First-principles data

r2SCAN meta-GGA run on RbLi2InBr5Cl (P1), at 4 GPa finished: a-axis length = 6.418 Å, unit cell dimension b = 6.517 Å, unit-cell edge length c = 8.046 Å, theoretical density = 4.043 g cm⁻³, average nearest-neighbor distance ⟨d_NN⟩ = 2.586 Å, minimum first-shell distance around Rb = 2.974 Å
r2SCAN meta-GGA run on ordered AlP₀.₅Sb₀.₅ (R3m, No. 160), (0001)-plane biaxial strain: +2.4% finished: a-axis length = 4.212 Å, unit-cell edge length c = 20.05 Å, theoretical density = 3.343 g cm⁻³, average nearest-neighbor distance ⟨d_NN⟩ = 2.472 Å, minimum first-shell distance around Sb = 2.623 Å, maximum distance from Sb to its first-shell neighbors = 2.665 Å
r2SCAN meta-GGA run on Heusler Co2MnGa (Fm-3m) finished: a-axis length = 5.677 Å, theoretical density = 8.807 g cm⁻³, average nearest-neighbor distance ⟨d_NN⟩ = 2.458 Å, minimum first-shell distance around Ga = 2.458 Å, maximum distance from Ga to its first-shell neighbors = 2.458 Å [lab value: a = 5.77 Å (L21, 298 K)]
r2SCAN meta-GGA run on Hf₂InMo (P4/mmm, No. 123), P = 4 GPa finished: a-axis length = 3.423 Å, unit-cell edge length c = 6.616 Å, theoretical density = 12.16 g cm⁻³, average nearest-neighbor distance ⟨d_NN⟩ = 2.890 Å, minimum first-shell distance around Mo = 2.845 Å, maximum distance from Mo to its first-shell neighbors = 2.845 Å